Calculated properties

Crystal	Symmetry	Case	Method	Remark	Result
InGa2As3	P3m1	-	DFT (LDA)	doubtful	GH 35.36 GPa; VRH Young's modulus 90.22 GPa; elastic tensor component C11 116.7 GPa; elastic tensor component C12 45.95 GPa; elastic tensor component C13 35.41 GPa; elastic tensor component C33 136.6 GPa
HfZrO4	-	sheet, +1% uniaxial strain in its plane, at right angles to a shortest lattice vector	DFT-PBEsol	-	lowest ω_opt(Γ) (< 0 if imaginary) 70.79 1/cm